Computed values

WSTe [R3m], (0001)-plane biaxial strain: +2% by r²SCAN+D3(BJ) -> strain normal to the (0001) plane -1.036 %
Sc$_5$Al$_2$N$_7$ [R$\bar{3}$m], (0001)-plane biaxial strain: +0.5% by r²SCAN -> strain normal to the (0001) plane -0.187 %
ScAl$_3$N$_4$ [P3m1], (0001)-plane biaxial strain: +1% by r²SCAN -> strain normal to the (0001) plane -0.779 %
Zn6S3Se2Te [P3m1], -0.75% biaxial strain in the (0001) plane by HSE -> strain normal to the (0001) plane 0.440 %
Ga$_3$Al$_3$TeSe$_2$S$_3$ [P31m], (0001)-plane biaxial strain: -2% by r²SCAN+D3(BJ) -> strain normal to the (0001) plane 1.400 %
SnSiGe$_2$ [R3m], (0001)-plane biaxial strain: -3% by GGA-PBEsol -> strain normal to the (0001) plane 1.569 %
NaH$_3$N$_3$C$_3$O$_3$Cl [R3m], (0001)-plane biaxial strain: -0.75% by r²SCAN -> strain normal to the (0001) plane 0.806 %
AlB$_7$N$_8$ [P3m1], (0001)-plane biaxial strain: -0.5% by r²SCAN -> strain normal to the (0001) plane 0.078 %
Cd$_2$ZnTe$_3$ [P3m1], (0001)-plane biaxial strain: +0.5% by HSE -> strain normal to the (0001) plane -0.352 %
Cd3Zn4Se7 [R3m], +1% biaxial strain in the (0001) plane by HSE -> strain normal to the (0001) plane -0.689 %
MgInGaO$_4$ [R3m], (0001)-plane biaxial strain: -2% by r²SCAN -> strain normal to the (0001) plane 1.907 %
Y$_2$Ni$_2$Te [P$\bar{6}$m2], (0001)-plane biaxial strain: -1% by r²SCAN -> strain normal to the (0001) plane 0.855 %
PtCoO2 [R-3m], +1.2% biaxial strain in the (0001) plane by r²SCAN -> strain normal to the (0001) plane -0.518 %
ScGa$_2$Al$_2$N$_5$ [R3m], (0001)-plane biaxial strain: -1% by HSE -> strain normal to the (0001) plane 0.453 %
Ca2LaNbO6 [R3], +2% biaxial strain in the (0001) plane by r²SCAN -> strain normal to the (0001) plane -1.993 %
PdRuF$_6$ [R$\bar{3}$], (0001)-plane biaxial strain: -1% by r²SCAN -> strain normal to the (0001) plane 0.917 %
Li2H6PtO6 [P-3], -0.75% biaxial strain in the (0001) plane by HSE06+D3 -> strain normal to the (0001) plane 0.402 %
ZrS$_2$ [R$\bar{3}$m], (0001)-plane biaxial strain: +1% by r²SCAN+D3(BJ) -> strain normal to the (0001) plane -0.532 %
PdPt$_2$Bi$_2$ [R$\bar{3}$m], (0001)-plane biaxial strain: -2% by r²SCAN -> strain normal to the (0001) plane 2.499 %
As2SSe2 [R-3m], -3% biaxial strain in the (0001) plane by r²SCAN+D3(BJ) -> strain normal to the (0001) plane 2.511 %
ZnCd$_4$S$_2$Se$_3$ [R3m], (0001)-plane biaxial strain: -1% by HSE -> strain normal to the (0001) plane 0.777 %
trigonal LiNbO$_3$, (0001)-plane biaxial strain: -1% by r²SCAN -> strain normal to the (0001) plane 0.586 %
Cd3Hg2Zn3S8 [P3m1], -1% biaxial strain in the (0001) plane by HSE -> strain normal to the (0001) plane 0.751 %
β-NaS, (0001)-plane biaxial strain: +1% by GGA-PBEsol -> strain normal to the (0001) plane -0.450 %